DFT results

Crystal  Space group  System  Method  Result  experimental value
SnZr₃  #63  on the lattice of Ti3Sn  optPBE-vdW  calculated band-gap energy 0.00 eV  unstrained SnZr3 (A15, Pm-3n): band gap 0 eV (a metal, no gap)
GeC (germanium carbide)  #194  -2.4% uniaxial strain along [0001]  HSEsol  calculated lowest direct band-gap energy E_dir 0.974 eV  -